Crystal, Space group, Method, Remark, Heat of formation [eV per atom]
VCoGe, "P4/nmm, No. 129", RPA@r2SCAN, doubtful: it includes the strain energy of another functional's geometry, 0.03